formula & symmetry & theory & average Bader volume of Ti [Å^3] & average Bader volume of Ir [Å^3] & average Bader volume of Se [Å^3] \\
\hline
monoclinic IrTiSe$_4$ & C2/m & r2SCAN+rVV10 & 9.4 & 16.9 & 25.2 \\